Within r²SCAN ΔSCF, a Re atom occupying a Zr lattice site (Re_Zr) in monoclinic ZrO2 [P21/c, no. 14] (charge +3, atom: O with 1 Re at 1.83 Å and 2 Zr at 2.29 to 2.34 Å, 1.8 Å from the defect) (remark: such values missed their lab check) is found to have a core-level O 1s binding-energy shift (relative to the same site in the perfect crystal) of 1.89 eV, a core-level O 1s binding-energy shift (relative to the mean over O's sites in the perfect crystal) of 1.67 eV, an initial-state part of the O 1s shift (relative to the same site in the perfect crystal) of 2.56 eV and a final-state (screening) part of the O 1s shift (relative to the same site in the perfect crystal) of -0.67 eV.

the gas-phase protolysis SiH3N(CH3)2 + CH3SH → SiH3SCH3 + HN(CH3)2 was studied in transition-state theory with Eckart tunneling on ωB97M-V//ωB97X-D3(BJ) (remark: this method missed its lab check on rates; part of the path wasn't followed, so the barrier may be higher), where its log10 of the reaction probability per collision (100 °C, high-pressure limit) equals -14.7, its log10 of the reaction probability per collision (200 °C, high-pressure limit) equals -12.8, its log10 of the reaction probability per collision (300 °C, high-pressure limit) equals -11.5 and its log10 of the reaction probability per collision (400 °C, high-pressure limit) equals -10.6.

A Zn atom (bonded to 4 O; 2.12 Å from the defect) at an O vacancy (charge +2; the missing O was bonded to 4 Zn; nearest metals Zn at 2.1 Å, Zn at 2.4 Å, Zn at 2.5 Å, Zn at 2.5 Å and Zn at 3.0 Å) in amorphous Ga-Zn oxide (Ga:Zn = 1:5) was studied in HSE06 on r²SCAN geometries (remark: such values missed their lab check; a learned potential made the glass), where its quadrupole coupling C_Q of ⁶⁷Zn equals -21.6 MHz.

Interstitial O in cubic Y2O3 [Ia-3] (net spin 1 μB at charge -1 and 0 μB at charge -2) was studied in DD-r²SCAN (remark: one charge is never the lowest (negative U); such values missed their lab check), where its vertical emission energy if radiative (electron capture at charge -1) equals 2.68 eV and its vertical photoionization energy (electron release from charge -2) equals 5.85 eV.

A K atom occupying a Si lattice site (K_Si) in TiSi2 [Cmcm, no. 63] (lowest-energy inequivalent site, rich limits bounded by the elemental phases or spontaneous vacancy formation, competing compounds not considered) was studied in r2SCAN (remark: not checked against measurements), where its solution energy (Ti-rich, K from bulk K) equals 4.76 eV and its solution energy (Si-rich, K from bulk K) equals 5.47 eV.

Within ωB97M-V//ωB97X-D3(BJ), gaseous W(CH3)Br4 is found to have a ground-state spin multiplicity of 2.

Within transition-state theory on RPBE with PBEsol's prefactor, an individual Pt adatom at the Pd(111) B-step with triangular microfacets (remark: the same calculation in r2SCAN+rVV10 missed its lab check on barriers; the adatom is metastable, as it's lower once it enters or rearranges the surface; the slab's magnetism may be an artefact) is found to have a rate per path of descending the step by a hop (25 °C) of 100 s⁻¹, a rate per path of descending the step by a hop (100 °C) of 12000 s⁻¹, a rate per path of descending the step by a hop (250 °C) of 2.6e+06 s⁻¹ and a rate per path of descending the step by a hop (400 °C) of 5.3e+07 s⁻¹.

substitutional Cu on an Ga site near the amorphous Al2O3/amorphous InGaZnO4 interface (0.5 Å into the amorphous InGaZnO4 from interface 2, at a site bonded to 5 O, Fermi level at the VBM of amorphous InGaZnO4, against fcc Cu and α-Ga) was studied in HISS (remark: one site in one model; a hybrid's energy for a metal is a doubtful reference; not checked against measurements), where its formation energy (charge 0) equals 4.12 eV, its formation energy (charge -1) equals 5.68 eV and its formation energy (charge -2) equals 9.35 eV.

Within RPBE on rescaled rev-vdW-DF2 geometries, atomic H on the Mo/Si-terminated tetragonal MoSi2(110) surface (hydrogen in the energetically favored site, area density 1.9 nm⁻²) (remark: the same calculation in rev-vdW-DF2 missed its lab check on pure metals) is found to have an adsorption energy (H taken from gaseous ½ H2, negative if exothermic) of -0.13 eV.

Decohesion at a (0001) layer of iridium atoms substituting for ruthenium in Ru [P63/mmc, no. 194] (Ir coverage 3.95 atoms nm⁻² or 1 per 4 primitive 1×1 cells of the plane, no net cell charge, cut through a 2.13 Å interlayer gap, Ir embedded in the bulk before separation) was studied in r2SCAN (remark: estimated from the stress that remains), where its expansion normal to the sheet equals 0.01 Å.

Ta solute atom at the Σ3 (111) symmetric tilt grain boundary about [1-10] in fcc Ir (optimal segregation site, A = 0.77 nm² per solute atom) was studied in r2SCAN, where its shortest Ta-Ir distance from the solute equals 2.71 Å, its Bader charge of the Ta solute equals 1.77 e and its Voronoi volume of the Ta solute equals 14.2 Å³.

Within ωB97X-D3(BJ), the transition state of the gas-phase ligand exchange Ta(N(CH3)2)5 + AlH(CH3)2 → TaH(N(CH3)2)4 + Al(N(CH3)2)(CH3)2 (2-step reaction in the singlet state, step 2) is found to have a Ta-N distance (bond that the reaction breaks) of 2.34 Å, a Ta-N Mayer bond order (bond that the reaction breaks) of 0.42, a Al-H distance (bond that the reaction breaks) of 1.80 Å, a Al-H Mayer bond order (bond that the reaction breaks) of 0.36, a Ta-H distance (bond that the reaction forms) of 1.89 Å and a Ta-H Mayer bond order (bond that the reaction forms) of 0.55.

Within HISS, the Ga–H complex (Ga_Al–H_i) in alpha-Al2O3 [R-3c, no. 167] (M_tot = 0 μ_B at q = -1, M_tot = 1 μ_B at q = -2) (remark: such values missed their lab check) is found to have a vertical photoionization energy (electron release from charge -2) of 2.70 eV and a vertical emission energy if radiative (hole capture at charge -2) of 6.74 eV.

LiF [Fm-3m] (in tension along [111], other stresses relaxed) was studied in r2SCAN (remark: past the first instability in r2SCAN), where its transverse strain (along [1-10], at 32.5% tensile strain) equals 0.8 %, its transverse strain (along [1-10], at 35% tensile strain) equals 1.2 %, its transverse strain (along [1-10], at 37.5% tensile strain) equals 1.7 %, its transverse strain (along [1-10], at 40% tensile strain) equals 2.2 %, its transverse strain (along [1-10], at 42.5% tensile strain) equals 2.6 % and its transverse strain (along [1-10], at 45% tensile strain) equals 3.3 %.

Co/Si-terminated CoSi(100) precovered with 3.4 CO per nm², with a further CO adsorbed (1.17 nm² surface supercell) was studied in RPBE//rev-vdW-DF2 (remark: the same calculation in rev-vdW-DF2 missed its lab check on clean surfaces), where its adsorption energy (negative if bound) equals -1.71 eV and its change in adsorption energy from the clean surface (positive if weaker) equals 0.00 eV.

A surface Ge atom (bonded to 3 Ge, and to C of the adsorbate; 0.4 Å below the adsorbate-free surface's top heavy atom) beside reacted GaEt3 (split into C4H10Ga (on Ge) and C2H5 (on Ge)) on bare Ge(100) p(2×2) surface with tilted dimers (at a coverage of 0.78/nm²) was studied in r²SCAN ΔSCF on r²SCAN+rVV10 geometries (remark: its lab check passed, but had no case like this; a 3p hole stands in for the 3d one; other products may be lower), where its core-level Ge 3d5/2 binding energy (from the vacuum level of the adsorbate-free surface, calibrated to one measured line) equals 33.78 eV, its core-level Ge 3d5/2 binding-energy shift (relative to the substrate's own line) equals -0.02 eV, its initial-state part of the Ge 3d5/2 shift (relative to the substrate's own line) equals -0.15 eV and its final-state (screening) part of the Ge 3d5/2 shift (relative to the substrate's own line) equals 0.13 eV.